Computed values

Crystal	Space group	Case	Functional	Remark	E_vac − EF [eV]
HgGaTeI	-	neutral Ga_Te center in a sheet, 36-atom cell	HLE16	doubtful	5.97
Ti5Sb3	I4/mcm, tetragonal	(1 0 1) surface, 12.0 Å film	r2SCAN	-	4.04
Ru5Pt	P-6m2	(11-20) surface, 8.1 Å film	r2SCAN	-	4.61
Nb2TiVO8	Cmmm	(100) surface, 9.9 Å film	HSE06	-	4.46
Sc2ZrN3	-	(001) film, about 10 Å thick ({110} on the underlying cubic axes), with Al for the outermost Sc	r2SCAN	-	4.48
BaRu2O6	Pbam, orthorhombic	(0 1 0) surface, 10.1 Å film	mBEEF	-	5.76
Pd2Ni	Immm, orthorhombic	(1 1 0) surface, 10.8 Å film	HSE06	-	4.66
MnCo5Ga4	P4/mmm	(110) surface, 4.0 Å film	r2SCAN	doubtful	4.47
RuGaO4	-	(001) thin film, about 8 Å thick ({101} on the underlying tetragonal axes), with S for the outermost O	r2SCAN	-	5.64
TaNi2P2	P-3m1, trigonal	(10-11) surface, 13.8 Å film	optB86b-vdW	-	4.72
TaNb2Mn3	P4/mmm, tetragonal	(1 1 0) surface, 6.4 Å film	AM05	-	4.14
CrCo2	Cmcm, orthorhombic	(0 0 1) surface, 3.9 Å film	PBEsol	doubtful	5.03
Mg3Sc4Ru	P4/mmm, tetragonal	(1 1 0) surface, 9.1 Å film	r2SCAN	-	3.54
CrB	-	(100) thin film, about 9 Å thick, with W for the outermost Cr	r2SCAN	-	4.94
Cr3Pd2	-	(110) thin film, about 8 Å thick	PBEsol	-	4.90
Pd5Al2	C2/c	(001) surface, 10.7 Å film	BEEF-vdW	-	4.78
SnHgS2	P-1, triclinic	(1 0 0) surface, 3.7 Å film	LDA	-	5.76
CoC4N2H4Cl2	-	sheet	LDA	-	4.93
ScNiAl2	Cmcm, orthorhombic	(0 0 1) surface, 16.6 Å film	HSE06	-	3.98
SrMgGaGe2	I-4m2, tetragonal	(1 0 0) surface, 6.5 Å film	HSE06	-	3.77
RhPtPd4	C2/m	(001) surface, 4.2 Å film	r2SCAN	-	5.29
TiRuP	P-62m, hexagonal	(10-10) surface, 16.1 Å film	r2SCAN+SOC	-	3.89
Ni5AsTe2	-	two-dimensional structure	PBEsol	-	4.09
V8Mo	I4/mmm, tetragonal	(1 0 1) surface, 5.6 Å film	r2SCAN+SOC	-	3.85